Simulation summary

orthorhombic Zr2TiIr2In3 [#38]; HSE; electronic DOS in a window of about ±0.4 eV centered on the Fermi energy: 0.263 states/eV per atom
monoclinic Hf8C3N4 [#12]; r²SCAN; electronic DOS in a window of about ±0.4 eV centered on the Fermi energy: 0.232 states/eV per atom
rhombohedral YSc2Pd4Zn [#166], Y-site La, 1/4 substitution; r²SCAN; electronic DOS in a window of about ±0.4 eV centered on the Fermi energy: 0.588 states/eV per atom
tetragonal YAgIn5 [#123], In-site Al (12-fold site), dopant: Al, 10%; optPBE-vdW; electronic DOS in a window of about ±0.4 eV centered on the Fermi energy: 0.416 states/eV per atom